{"formula": "tetragonal Ag2Cu3", "sg": "P4/mmm", "xc": "MEAM (force field)", "softest optical mode frequency at q = 0 (negative if unstable) [1/cm]": 45.09}
{"formula": "Pd4Au2Cu5", "sg": "C2/m", "xc": "EAM (force field)", "softest optical mode frequency at q = 0 (negative if unstable) [1/cm]": 72.63}
{"formula": "Ti4IrCu", "sg": "P4/mmm", "xc": "SevenNet-l3i5 (machine-learned potential)", "softest optical mode frequency at q = 0 (negative if unstable) [1/cm]": 72.08}
{"formula": "trigonal Ru2CoAg", "sg": "P3m1", "xc": "DFT-PBEsol", "softest optical mode frequency at q = 0 (negative if unstable) [1/cm]": 69.76}
{"formula": "tetragonal CoAg2Al2", "sg": "I4mm", "xc": "PET-OMat-S (machine-learned potential)", "softest optical mode frequency at q = 0 (negative if unstable) [1/cm]": 71.19}
{"formula": "tetragonal Pt4Pd4Zn", "sg": "I4/mmm", "xc": "PET-OMat-S (machine-learned potential)", "softest optical mode frequency at q = 0 (negative if unstable) [1/cm]": 88.55}
{"formula": "WMoS2Te2", "sg": "P2/m", "xc": "PET-OMAD-S+D3(BJ) (machine-learned potential)", "softest optical mode frequency at q = 0 (negative if unstable) [1/cm]": 32.92}
{"formula": "orthorhombic WInO4", "sg": "Cmmm", "xc": "DFT-PBEsol", "softest optical mode frequency at q = 0 (negative if unstable) [1/cm]": 96.43}
{"formula": "tetragonal Y2ZnIn", "sg": "P4/mmm", "xc": "PET-MAD-S 1.6 (machine-learned potential)", "softest optical mode frequency at q = 0 (negative if unstable) [1/cm]": 96.68}
{"formula": "Sc6Al2O", "sg": "Fm-3m", "xc": "SevenNet-0 (machine-learned potential)", "softest optical mode frequency at q = 0 (negative if unstable) [1/cm]": 71.19}
{"formula": "monoclinic Al6P5Sb", "sg": "C2", "xc": "MACE-MPA-0+D3(BJ) (machine-learned potential)", "softest optical mode frequency at q = 0 (negative if unstable) [1/cm]": 99.12}
{"formula": "tetragonal GaGe2Bi", "sg": "I-42d", "xc": "DFT-PBEsol", "softest optical mode frequency at q = 0 (negative if unstable) [1/cm]": 42.34}